crystal	system	method	remark	result
a-SiO2 (4.1 OH/nm²)	reaction O-[C3H9Si]* + TiBr4 → O-TiBr3* + [C3H9Si]Br at a full inhibitor layer of (dimethylamino)trimethylsilane (bound by SiMe3(NMe2) + H* → SiC3H9* + C2H7N; 2.8 per nm²), 1.45 nm² supercell, gas pressure 10 Pa	transition-state theory on r²SCAN+rVV10	not checked against measurements; one patch of a glass that a learned potential made; the slab has a lower form; with estimated vibrations	Arrhenius activation energy at 400 °C, relative to the adsorbed state 1.94 eV; log10(A / s⁻¹) for the reaction from the adsorbed state at 400 °C 12.1; log10 k_fwd (k_fwd in s⁻¹, adsorbed reactant) at 400 °C -2.4; log10 of the reverse rate constant in s⁻¹ at 400 °C 1.5; lg of the reactive collision probability at the surface at 400 °C -16.7
bare W(110) slab	HfCl4 adsorbed on a full inhibitor layer of pinacolborane (bound by HBpin → BC6H12O2* + ½ H2; 2.7 per nm²), 1.48 nm² periodic slab model	transition-state theory on r²SCAN+rVV10	not checked against measurements; it binds more strongly between the inhibitors; rates may be too high at low temperature; with estimated vibrations	base-10 logarithm of the rate constant for desorption of the intact molecule in s⁻¹ at 150 °C 12.6
bare Cu(111) slab	H2O adsorbed on a full inhibitor layer of (dimethylamino)dimethyl(octyl)silane (bound by SiMe2(nOct)(NMe2) → SiC12H28N* + ½ H2; 1.3 per nm²), 1.48 nm² periodic slab model	optB88-vdW//r²SCAN+rVV10	r2SCAN+rVV10 missed its lab check on layers' densities and losses	non-dissociative adsorption energy (negative if bound) -0.33 eV
clean TiN (100) facet	reaction Ru(cymene)(chd) → Ru(chd)* + cymene* (Ru(cymene)(chd) = (1,3-cyclohexadiene)(p-cymene)ruthenium) at a full inhibitor layer of bis(dimethylamino)dimethylsilane (bound by SiMe2(NMe2)2 → SiC4H12N* + C2H6N*; 1.1 per nm²), 1.78 nm² periodic slab model	r²SCAN+rVV10	not checked against measurements; from a constrained structure, not a true saddle; its electronic state is in doubt	transition-state energy relative to the separated reactants 4.18 eV; reaction barrier from the adsorbed state 5.03 eV
OH-terminated monoclinic HfO2(-111) (2.3 terminal and 2.3 bridging OH nm⁻²)	reaction C3H9OSi* + H* → C3H10OSi at a full inhibitor layer of (dimethylamino)trimethylsilane (bound by SiMe3(NMe2) + H* → SiC3H9* + C2H7N; 3.1 per nm²), 1.31 nm² periodic slab model	transition-state theory on optB88-vdW//r²SCAN+rVV10	r2SCAN+rVV10 missed its lab check on layers' densities and losses; a lower path may exist; the loss may only thin the layer	log10(r_net / s⁻¹) per site at 150 °C, competing reactions neglected -2.9; log10(r_net / s⁻¹) per site at 250 °C, competing reactions neglected 1.3; log10(r_net / s⁻¹) per site at 350 °C, competing reactions neglected 4.1; log10(r_net / s⁻¹) per site at 450 °C, competing reactions neglected 6.2
bare Ru(0001) slab	HfCl4 adsorbed on a full inhibitor layer of dichlorodimethylsilane (bound by SiMe2Cl2 → SiC2H5Cl2* + ½ H2; 2.5 per nm²), 1.57 nm² periodic slab model	r²SCAN+rVV10	a state may have taken a lower form of the layer; the inhibitors move aside, over an unknown barrier	shortest distance from the molecule's Hf to an inhibitor's Cl 2.65 Å; vertical position of the precursor's Hf atom relative to the topmost non-hydrogen atom of the unperturbed layer, positive above 1.2 Å; net Bader charge of the adsorbed molecule -0.10 e